First-principles data

hexagonal molybdenum monoarsenide [P-6m2] was studied in r2SCAN+rVV10, where its crystallographic density D_x equals 8.86 g/cm³, its atomization energy per atom equals 4.83 eV atom⁻¹ and its Fermi-level density of states equals 0.409 per eV per atom. tetragonal ScAlTiO5 [P4/nmm] was studied in r2SCAN meta-GGA, where its crystallographic density D_x equals 3.48 g/cm³, its ΔE vs. competing phases equals 263 meV atom⁻¹ and its atomization energy per atom equals 6.54 eV atom⁻¹.